amorphous SiO₂ with 4.1 OH/nm², Mo(CO)6 adsorbed on a full inhibitor layer of benzotriazole (bound by benzotriazole + OH* → C6H4N3* + H2O; 2.1 per nm²), in-plane cell area 1.45 nm² by r2SCAN+rVV10 (remark: not checked against measurements; one patch of a glass that a learned potential made; the slab has a lower form) -> E_ads of the molecule (negative = bound) -0.69 eV